Calculated properties

With HSE, we obtain for K 2p3/2 core electrons in KMoO6I (space group P2_1/c, monoclinic) a binding energy from the valence band top of 288.89 eV.

Calculations on SnSc3K3S8 (space group R-3m, rhombohedral) with r²SCAN yield a rms displacement along one axis at 298 K (K) of 0.130 Å, a rms displacement along one axis at 298 K (Sc) of 0.093 Å, a rms displacement along one axis at 298 K (Sn) of 0.093 Å and a rms displacement along one axis at 298 K (S) of 0.093 Å.